GW (G0W0@r²SCAN) gives C$_{14}$H$_{12}$O$_{8}$S$_{4}$ (P$\bar{1}$) (+3.6% [100] uniaxial strain, lateral dimensions fixed) a theoretical direct band gap of 3.113 eV. AM05 gives V$_{2}$Ni$_{3}$ (Cmcm) a magnetic moment of 0.24 μB per atom.